DFT results

With r2SCAN+rVV10, we obtain for Nb5Ni2 in I4/mmm (at 16 GPa) an average volume per atom of 15 Å^3/atom.